Simulation summary

Cs3NbO8 (cesium niobium oxide) (I-42m), lattice parameters set to Rb3NbO8 values by HSE06@PBE -> calculated direct band gap 5.359 eV
ordered In0.4Al0.6As (C2), biaxial ε∥ = -1%, (001) plane by r2SCAN -> calculated Eg 1.38 eV